Simulation summary

r2SCAN-D4//ωB97X-D3(BJ) gives an intermediate of the gas-phase oxygen transfer Ir(CH2CHCH2)(CO)3 + N2O → IrO(CH2CHCH2)(CO)3 + N2 (singlet, in which the incoming O or N is bound to a CO's carbon) (remark: not checked against measurements) an enthalpy at 298 K relative to the separated reactants of -197.8 kJ/mol.
PBEsol on HSE06 geometries predicts that a Ga dangling bond (backed by three N) (charge +1; 0.7 Å into the Al0.25Ga0.75N from the interface at the metal face (0001) of Al0.25Ga0.75N; nearest its centre are Ga at 0.0 Å, N at 1.9 Å and N at 1.9 Å) in a stack of SiO2/Al0.25Ga0.75N stack with interfaces on the polar Al0.25Ga0.75N faces (remark: atoms' shifts narrowly missed their lab check; one small model of the interface) has an initial-state Ga 2p binding-energy shift caused by the defect (one atom 3.1 Å from the defect's centre) of 0.48 eV, an initial-state Al 2p binding-energy shift caused by the defect (one atom 3.2 Å from the defect's centre) of 0.26 eV, an initial-state Ga 2p binding-energy shift caused by the defect (one atom 3.2 Å from the defect's centre, the 3rd highest in value of 3 sorts there) of 0.38 eV, an initial-state Ga 2p binding-energy shift caused by the defect (one atom 3.2 Å from the defect's centre, the 2nd highest in value of 3 sorts there) of 0.44 eV, an initial-state Ga 2p binding-energy shift caused by the defect (one atom 3.2 Å from the defect's centre, the highest in value of 3 sorts there) of 0.63 eV and an initial-state N 1s binding-energy shift caused by the defect (one atom 3.2 Å from the defect's centre) of 0.44 eV.
r2SCAN on r2SCAN+rVV10 geometries gives an O atom (in C12H21O2Ti; bonded to C and Ti; accepting an H bond from O; one of 2 alike) of the adsorbed product of the step O-H* + Ti(C5Me5)(OMe)3 → O-Ti(C5Me5)(OMe)2* + MeOH on OH-terminated anatase TiO2(001) (4.7 terminal OH nm⁻²) (adsorption density 0.78 nm⁻²) (remark: the real surface's full reconstruction is left out; the product may have lower forms) a Bader charge of O (ground state) of -1.14 e, a Bader charge of O (with the core hole, counting its charge) of -0.70 e, an adsorbate's gain of Bader electrons with the core hole (which overstates the charge transfer) of 0.13 and a range of the initial-state O 1s shifts over the like atoms (highest less lowest) of 0.31 eV.
HSE06 on r2SCAN geometries predicts that an In atom (bonded to 4 O; 2.84 Å from the defect) at an O vacancy (charge +2; the missing O was bonded to 4 In; nearest metals In at 2.3 Å, In at 2.7 Å, In at 2.7 Å, In at 2.8 Å and In at 3.4 Å) in amorphous ternary oxide containing indium and zinc in a mole ratio of 5 to 1 (remark: such values missed their lab check, which had only other elements; a learned potential made the glass) has a quadrupole coupling C_Q of ¹¹⁵In of 248 MHz.
rev-vdW-DF2 predicts that Ni(CO)4(ads) on (Al,Ni)-terminated NiAl(110) with H preadsorbed at 10.7 nm⁻² (slab area 0.94 × 10⁻¹⁴ cm² per cell) (remark: this method missed its lab check on clean surfaces; the layer rearranges into a higher form than its reference, and a lower one may exist) has an adsorption energy (negative if bound) of -0.92 eV and a change in adsorption energy from the clean surface (positive if weaker) of 0.81 eV.
HSE06 (relaxed in HSE06) gives F on O's site in amorphous InGaZnO4 of low density (5.24 g/cm³) (at an O site originally bonded to Ga at 1.84 Å, Ga at 1.84 Å, Zn at 2.04 Å) (remark: a learned potential made the glass; not checked against measurements; one site in one model) a Fermi level, counted upwards from the conduction band minimum, at which the ion takes two electrons and parts into a neutral O vacancy and a distant ion (charge +1) of 0.17 eV.
r2SCAN-D4/SMD//B3LYP-D4 gives OH⁻-mediated Ge–Si bond scission in the SiGe model cluster Ge(SiH3)(OH)2-SiH3 in water (no further explicit waters, etchant at 1 mol/L, associative path) (remark: this method missed its lab check; the change with temperature is unreliable; with so few waters the barrier may be far off; ωB97M-V's barriers for Ge and SiGe are far above those from measured etch rates) a log10 of the Eyring rate per bond in s⁻¹ (80 °C, 1 mol/L of etchant) of 5.7.
rev-vdW-DF2 predicts that the band of the antisymmetric C-H stretch of CH3 bonded to three Ru (one mode per cell) at the reacting site after the step AlMe3 → AlMe2* + Me* on Ru(0001), with a quarter layer of O in hcp hollows (2×2) (computational cell 1.0 nm² in area) (remark: the product may have lower forms) has a mean length of the stretching bonds of 1.105 Å.
r2SCAN+rVV10 gives the band of the Si-O stretch of OH bonded to Si (mixed with the motion of the slab's own bonds; bend of OH bonded to Hf and Si; 5 modes per cell) at the reacting site after the step O-H* + Hf(OMe)4 → O-Hf(OMe)3* + MeOH on α-cristobalite SiO2(101) with 4.9 single silanols per nm² (1.6 nm² cell) (remark: not checked against measurements; the product may have lower forms) an infrared intensity (per cell, field normal to the surface) of 180 km/mol.
DD-PBE0 on HSE06 geometries gives substitutional gold (Au_Ge) in Ge (at the measured lattice, charge 0, spin 1/2, about Cs symmetry, nucleus: Ge with 4 Ge at 2.44 to 2.45 Å, 2.44 Å from the atom with the most spin, mean of 2 alike) (remark: sensitive to the k-mesh) a net spin on the atom (in its Voronoi cell) of 0.038 electrons.
HISS + one-dimensional multiphonon theory with HSE06 coupling gives a defect pair of a vanadium dopant on a silicon site and a carbon monovacancy in 4H-SiC (space group P63mc, No. 186) (on the C h site and the Si h site, net spin polarization 1 μB in the 0 charge state and 0 μB in the -1 charge state) (remark: the spin is unsure; the carrier changes its orbital on the way; from an extrapolated curve; other routes probably dominate; such values missed their lab check badly, and real capture can be far faster) a direct multiphonon capture cross-section at 300 K (hole capture at charge -1) of 1.5e-21 cm².
RPBE on r2SCAN+rVV10 geometries predicts that Sr single atom + V_Te(top) + V_Te(bottom), same column, in free-standing 1H-MoTe2 monolayer (remark: not checked against measurements; leaving the opening costs more) has a barrier to pass through the sheet from where it lands of 1.76 eV and a barrier to pass through the sheet from its deepest site of 1.96 eV.
LAK ΔSCF on r2SCAN geometries predicts that a Ti atom (bonded to 1 H at 1.75 Å and 6 N at 2.12 to 2.27 Å; bonded to the added H; 4.3 Å into the electrode from the electrode's outer plane) at interstitial H (3.3 Å into the electrode from the electrode's outer plane) in a stack of monoclinic ZrO2(010) between TiN(001) electrodes with 5.5 more O per nm² (remark: atoms' shifts narrowly missed their lab check; one small model of the interface; a lower structure may be missing) has a core-level Ti 2p3/2 binding energy (from the Fermi level, calibrated to one measured line) of 454.90 eV and a core-level Ti 2p binding-energy shift (relative to the mean line inside the electrode without the defect) of -0.01 eV.
PBEsol ΔSCF on r2SCAN+rVV10 geometries predicts that a C atom (in C2H6N; bonded to 3 H and N, and to 2 Ti of the surface) of reacted SiMe2(NMe2)2 (split into C4H10NSi (on Ti), 2 × H (on Ti) and C2H6N (on Ti)) on clean (0001) surface of titanium (adsorption density 0.84 nm⁻²) (remark: its lab check passed, but had no case like this; other products may be lower) has a core-level C 1s binding energy (from the Fermi level, calibrated to one measured line) of 285.91 eV.
RPBE//r2SCAN+rVV10 gives the etch step ClF3(g) → ClF2 (on 1 Al and 1 O) + F (on 1 Al) (ClF3 breaking its Cl-F bond) on pristine amorphous Al2O3 (simulation box with 1.11 nm² in-plane area) (remark: not checked against measurements; one patch of a glass that a learned potential made) an adsorption energy before reaction (negative if bound) of -0.14 eV.
r2SCAN+rVV10 gives the reaction B-N + CH3OH → B-OCH3 + H-N of one molecule with one B-N bond in amorphous SiBCN with 8 at.% H (Si28B24N54C8H10 model) (for one 1.44 Å bond taken as typical, between an attacked B with 2 N and 1 C nearest neighbours and a leaving N with 2 B and 1 Si at 117° and 121° to the bond) (remark: barely checked against measurements; the glass is a bond-switching model; other bonds change too; this glass's gap and easiest reactions may be those of defects; probably about 0.2 eV too low, to judge by coupled cluster on molecules; the attacked bond doesn't fully break) an activation barrier (from the molecule's lowest state beside the bond) of 1.83 eV.
HSE06 on r2SCAN geometries gives an In atom (bonded to 5 O; to 6 O without the defect; 2.58 Å from the defect) at an O vacancy holding one H (charge -1; as H on metal; the missing O was bonded to 1 In, 1 Ga and 2 Zn; nearest metals Zn at 1.6 Å, Ga at 1.7 Å, Zn at 2.0 Å, In at 2.6 Å and Zn at 3.2 Å) in amorphous indium gallium zinc oxide with an atomic ratio of In:Ga:Zn = 4:2:3 (remark: such values missed their lab check, which had only other elements; a learned potential made the glass; it may ionize in a larger cell; metals trap two of the electrons, and in HSE06 such forms are almost never as stable as charge +1; the sign means little, as η is near 1) a quadrupole coupling C_Q of ¹¹⁵In of -218 MHz.
PBE0-D3(BJ) on r2SCAN+rVV10 geometries gives the reaction Si-H + CH3OH → Si-OCH3 + H2 of one molecule with one Si-H bond in a-Si:H with 10 at.% H (H12Si108 model) (averaged over 3 representative bonds) (remark: barely checked against measurements; a learned potential made the glass; probably about 0.2 eV too low, to judge by coupled cluster on molecules) an activation barrier (from the molecule's lowest state beside the bond) of 2.32 eV.
HSE06 on r2SCAN geometries gives F-43m 3C-SiC with Be impurities filling 3.12% of the C sites (N_Be = 1.5×10²¹ cm⁻³) (ordered doping, neutral -42m-symmetry centers, lattice parameters constrained to undoped r2SCAN values, excluding spin-orbit coupling) (remark: not checked against measurements; another form is close in energy, and other methods may prefer it; the valence band edge is ill-defined) a shift on doping of the lowest level into which the valence band edge splits (majority spin) of -0.329 eV, a spectral weight of the lowest level into which the valence band edge splits (majority spin) of 61 %, a shift on doping of the second-lowest level into which the valence band edge splits (majority spin) of 0.778 eV and a spectral weight of the second-lowest level into which the valence band edge splits (majority spin) of 37 %.
r2SCAN predicts that an O atom (bonded to 4 Zn; 2.86 Å from the defect) at interstitial H (charge -1; as H on metal; nearest metals Zn at 1.6 Å, In at 2.6 Å, Zn at 2.7 Å, Ga at 3.1 Å and Zn at 3.1 Å) in amorphous In-Ga-Zn oxide (In:Ga:Zn = 5:1:6) (remark: such values missed their lab check; a learned potential made the glass; usually not the lowest form at this charge; includes a lasting rearrangement of the glass) has a quadrupole coupling C_Q of ¹⁷O of 3.07 MHz and a field-gradient asymmetry η of 0.60.
r2SCAN ΔSCF on HSE06 geometries predicts that an O atom (bonded to 3 Hf at 2.02 to 2.09 Å; 2.5 Å from the defect's centre; 3.3 Å into the monoclinic HfO2 from the interface) at an O vacancy (charge -1; spin moment 1 μB; 2.5 Å into the monoclinic HfO2 from the interface) in a stack of m-phase HfO2(001) on an amorphous SiO2 layer (remark: atoms' shifts narrowly missed their lab check; one small model of the interface; the mean of any spin-split line) has a core-level O 1s binding-energy shift (relative to the same atom without the defect) of -0.32 eV.
LAK on r2SCAN geometries predicts that an In atom (neighbours O at 2.08, 2.14, 2.22 and 2.33 Å; H at 1.76 Å; nearest metal Ga at 2.88 Å; 1.76 Å from the defect) at interstitial H (charge -1; as H on metal; nearest metals In at 1.8 Å, In at 2.2 Å, Ga at 3.0 Å, Zn at 3.6 Å and In at 3.7 Å) in amorphous In-Ga-Zn oxide (In:Ga:Zn = 3:2:1) (remark: such values missed their lab check, which had only other elements; a learned potential made the glass; usually not the lowest form at this charge; includes a lasting rearrangement of the glass) has a quadrupole coupling C_Q of ¹¹⁵In of -224 MHz and a field-gradient asymmetry η of 0.89.
HISS + one-dimensional multiphonon theory with HSE06 coupling predicts that S on C's site in C (space group Fd-3m) (net spin 0 μB at charge 0 and 1 μB at charge -1) (remark: such values missed their lab check badly, and real capture can be far faster) has a direct multiphonon capture cross-section at 300 K (electron capture at charge 0) of 4.4e-15 cm².
HSE06 gives In_Hf defect near the interface between amorphous HfO2 and the amorphous In3GaZn2O8 beneath it (located 5.7 Å from interface 1 within amorphous HfO2, 6 O nearest neighbours, E_F at VBM(a-In3GaZn2O8), μ referenced to tetragonal In, hcp Hf) (remark: one site in one model; a hybrid's energy for a metal is a doubtful reference; not checked against measurements) a formation energy (charge 0) of 8.65 eV and a formation energy (charge -1) of 8.40 eV.
r2SCAN predicts that ZnO (P63mc) with Mo on 1.39% of the Zn sites (5.9×10²⁰ cm⁻³) (periodic array of neutral dopants, at the undoped r2SCAN lattice, site symmetry 3m) (remark: the same calculation in HSE06 missed its lab check) has a change from spin-orbit coupling in the optical effective mass (undoped host with as many electrons in rigid bands) of 0.0 %.
HSE06 on r2SCAN geometries gives Na on Cd's site at the Te core of the Frank partial of interstitial type in Cd1 Te1 (space group F-43m, No. 216) (b = 1/3⟨111⟩, line direction ⟨110⟩, stacking fault on (111), lowest-energy core structure found, one defect per 18.5 Å of dislocation line) (remark: the same calculation in r2SCAN missed its lab check in Si; includes the potential of a charged line, which depends on the cell) a binding energy to the dislocation (positive if they attract, Fermi level 0.33 eV above the valence band) of 1.29 eV and a binding energy to the dislocation (positive if they attract, Fermi level 1.44 eV above the valence band) of 0.57 eV.
rev-vdW-DF2//r2SCAN+rVV10 gives the ligand transfer F* + SOCl2 → Cl* + SOFCl, which hands Cl to a top Ga atom (originally bonded to 5 F) on GaF3(01-12) at its fivefold site (periodic surface cell, 2.01 nm² in area) (remark: not checked against measurements; the ligand ends on another atom) a reaction energy (from the most strongly bound state found to the separated products) of 1.01 eV.
binary-encounter-Bethe (BEB) theory on G0W0 levels//ωB97X-D3(BJ) predicts that gaseous SiH2(OSiMe3) (name: dihydrido(trimethylsiloxo)silicon) (remark: not checked against measurements) has a total electron-impact ionization cross section at 10 eV of 0.255 Å², a total electron-impact ionization cross section at 12 eV of 0.758 Å², a total electron-impact ionization cross section at 15 eV of 2.50 Å², a total electron-impact ionization cross section at 20 eV of 6.93 Å², a total electron-impact ionization cross section at 30 eV of 13.0 Å² and a total electron-impact ionization cross section at 50 eV of 17.7 Å².
rev-vdW-DF2//r2SCAN+rVV10 gives the reaction 1/2 O2(g) → O(surface) on initially bare Si0.5Ge0.5(100)-p(2×2) with buckled dimers after adsorption of 19.6 O per nm² (periodic surface cell, 1.23 nm² in area) (remark: r2SCAN+rVV10 missed its lab check on metals; a rebuilt layer, which a real surface needn't reach; one random arrangement of the alloy) a mean reaction energy (from zero up to this coverage) of -3.90 eV and a mean reaction energy (from 13.1 per nm² up to this coverage) of -3.70 eV.
PBEsol on r2SCAN geometries gives substitutional sodium (Na_Au) in Au (space group Fm-3m, No. 225) (remark: not checked against measurements) a solution energy (against bulk Na) of -0.58 eV.
r2SCAN+rVV10 predicts that the reaction C2H4(g) → C2H4* (addition to dangling bonds; one C atom bonds to each site) at two top atoms that face each other across a trough (bare Si and bare Si) on H/Si(110) surface, H-covered everywhere but the reaction site (slab model with a 1.25 nm² lateral cell) (remark: this method missed its lab check on barriers; the saddle may be that of another motion) has an activation barrier (from the adsorbed state) of 0.37 eV, a transition-state energy (relative to the separated reactants) of -0.37 eV and a reverse barrier of 2.59 eV.
LDA on r2SCAN+rVV10 geometries gives a slab model of the orthorhombic Pca21 ZrO2 (111) surface (free-standing, 6 cation layers) (polar axis c, with 1 × (OH⁻ added on the positive face and H⁺ added on the negative face), doped with 1 Al for Zr and 1 interstitial H per 46 Å² cell, dopants in the outermost cation layer at the polarization's positive face) (remark: not checked against measurements) a solution energy (taking up corundum and H2O and giving off monoclinic ZrO2) of -0.422 eV per Al.